Computed values

r²SCAN+rVV10 predicts that Sc incorporated on the W sublattice in WV2O6 [P42/mnm, tetragonal] (substitution level 1/4) has a substitution energy of -3.60 eV.

MACE-MPA-0 (machine-learned potential) gives Zr2FePtSbAs [Cc, monoclinic] a bulk modulus of 150 GPa.

HSE06 predicts that RbNa2TaSe4 [I-42m, tetragonal] has a volume of 32.5 Å³/atom.

PBEsol predicts that a neutral H interstitial in Sc2Se [P-3m1] (27-atom cell, from the pure elements) has a defect formation energy of -1.29 eV.